Computed values

We ran PBEsol on titanium orthosilicate (F-43m) (using the SnSiO4 cell parameters) (remark: doubtful) and found that its harmonic average of the effective mass of holes over crystal directions is 1.701 m₀.
When LaYAl2O6 (I-42m) is calculated with r²SCAN+D3(BJ), the electron effective mass is 0.62 m₀.
We ran PET-OMat-S (machine-learned potential) on barium iron tantalate (P4/mmm) (remark: not the ground state) and found that its wavenumber of the lowest-lying optical phonon at the Brillouin zone centre (negative if imaginary) is 59.75 cm⁻¹.
When nickel ditelluride (P6_3/mmc) is calculated with revTPSS (remark: doubtful: it includes the strain energy of another functional's geometry), the ΔH_f is -0.12 eV atom⁻¹. As measured, NiTe2 (P-3m1) has a formation enthalpy of -21 kcal/mol (298 K).
When GaLuO3 (C2/m) is calculated with SevenNet-0+D3(BJ) (machine-learned potential) (remark: without LO-TO splitting), the highest optical phonon frequency at Γ is 702 cm⁻¹.
We ran optB88-vdW on α-PbO2-type stannic oxide (Pbcn) and found that its electron effective mass is 0.14 m₀. As measured, SnO2 (P42/mnm) has an electron mass of 0.3 m_e (density-of-states).
When hexagonal boron nitride (under biaxial strain of +2% in the (0001) plane, other dimensions fixed) is calculated with rVV10, the electron effective mass is 0.54 m₀.
When niobium disilicide (I4/mmm) (using the MoSi2 cell parameters) is calculated with PBE, the average nearest-neighbor distance is 2.610 Å and the mean distance between the niobium site and the 10 closest atoms is 2.629 Å.
We ran PBEsol on ScIn3N4 (Cm) (+0.8% isotropic strain within the (001) plane) (remark: doubtful) and found that its harmonic average of the effective mass of holes over crystal directions is 0.352 m₀.
We ran rSCAN on fluorite-type cobalt disilicide (Fm-3m) and found that its density of states within about 0.2 eV of the Fermi energy is 0.323 states/eV per atom and its average electron speed at the Fermi level is 7.893 10⁵ m/s.
When TaTi2Al6 (C222) (pressure: 5 GPa) is calculated with PBEsol, the density of states within about 0.2 eV of the Fermi energy is 1.068 states/eV per atom.
We ran MACE-MPA-0 (machine-learned potential) on HfSiC2 (P3m1) and found that its volume per atom is 13.2 Å3/atom.